Calculated properties

crystal & case & functional & remark & result \\
\hline
initially bare Cu(110), after adsorbing 1.4 O per nm² & reaction O(g) → O(surface), 0.72 nm² cell & r2SCAN+rVV10 & this method missed its lab check & mean reaction energy (from zero up to this coverage) -4.68 eV \\
initially bare monoclinic HfO2(-111), after adsorbing 5.3 HBr per nm² & reaction HBr(g) → HBr(surface, split or whole), 1.31 nm² cell & RPBE//r2SCAN+rVV10 & not checked against measurements; a rebuilt layer, which a real surface needn't reach & mean reaction energy (from zero up to this coverage) -0.74 eV; mean reaction energy (from 3.1 per nm² up to this coverage) -0.24 eV \\
Al(110) surface carrying 17.8 adsorbed bromine atoms per nm², with no termination before adsorption & reaction 1/2 Br2(g) → Br(surface), cell area 0.90 nm² & r2SCAN+rVV10 & this method missed its lab check; a rebuilt layer, which a real surface needn't reach & mean reaction energy (from zero up to this coverage) -1.82 eV; mean reaction energy (from 13.3 per nm² up to this coverage) -1.29 eV \\
Si(110), with one H on each top Si atom, after replacing 0.8 H per nm² by Br & reaction H(surface) + 1/2 Br2(g) → Br(surface) + 1/2 H2(g), 1.25 nm² cell & RPBE//r2SCAN+rVV10 & r2SCAN+rVV10 missed its lab check on metals & mean reaction energy (from zero up to this coverage) -1.05 eV \\
Si0.5Ge0.5(100)-(2×1), with one Cl on each dimer atom, after replacing 1.6 Cl per nm² by F & reaction Cl(surface) + HF(g) → F(surface) + HCl(g), 1.23 nm² cell & RPA@PBEsol//r2SCAN+rVV10 & r2SCAN+rVV10 missed its lab check on metals; one random arrangement of the alloy & mean reaction energy (from zero up to this coverage) -0.14 eV \\